Simulation summary

Crystal  Space group  Case  Functional  Result
ordered GaTe0.375Se0.625  #8  -  LDA  theoretical minimum direct energy gap 0.447 eV
Ge1 Ta1 W1  #157  Hf_{Ta} defect, site fraction 1/9  HSE06  energy of substitution -0.5 eV
Ti2NbSn  P4/mmm  -  HSE06  density of states within about 0.4 eV of the Fermi energy 0.671 states/eV per atom
Ni3Sn-type Ti3In  -  As_{In} defect, 25% As doping  r2SCAN  density of states within about 0.4 eV of the Fermi energy 1.030 states/eV per atom